crystal  symmetry  case  method  remark  calculated band gap [eV]  measured
cubic CrMn3  Pm-3m  -  r²SCAN  -  0.00  -
B19 MoRh  -  -  SCAN  -  0.00  MoRh (phase not stated): band gap = 0 eV (a metal, no gap)
trigonal Mo2W2S5Te3  P3m1  -  HSE06+D3(BJ)  -  0.36  -
orthorhombic BeCdZnSe3  Imm2  under uniaxial strain of -1.2% in the [010] direction  PBEsol  -  1.34  -
tetragonal FePd4Ni4  I4/mmm  -  PBEsol+DMFT  -  0.00  -
tetragonal Ag2LiSbTe4  I-42m  -  HSE06  -  0.67  -
rhombohedral K2CdSnCl6  R3  lattice parameters set to K2CdSnBr6 values  HSE06  -  3.54  -
Ca2Ir4GaSi3  P-4m2  -  N12-SX  -  0.00  -
trigonal Ga7AlTe3Se5  P3m1  at 4 GPa  GLLB-SC  -  0.85  -
monoclinic AgCdGaTe2Se  Cc  under biaxial strain of -1.5% in the (100) plane  PBEsol+D3  doubtful: the gap is so narrow that the bands may be crossed or inverted  0.10  -
monoclinic SnGeS2Se2  Cm  +2% biaxial (100) strain at constant perpendicular cell length  LDA  -  0.43  -
C10H4N2S2  P-1  -1% biaxial strain in the (010) plane  DD-r2SCANH  -  3.65  -
niccolite (NiAs)  -  +2.25% biaxial (0001) strain at constant perpendicular cell length  r²SCAN  -  0.00  unstrained NiAs (niccolite, P63/mmc): band gap = 0 eV (metallic, no gap)
tetragonal Rh8Ir  I4/mmm  at 4 GPa  BEEF-vdW  -  0.00  -
MgCd3S3Se  Pmmm  +1.5% biaxial strain in the (100) plane, other dimensions held  optB88-vdW  -  0.00  -
orthorhombic Cs2UO4  Cmmm  uniaxially strained by +3% along [100], zero transverse strain  DD-r2SCANH  doubtful: the step to a band edge, which was taken from another method's bands, may not hold here  5.94  -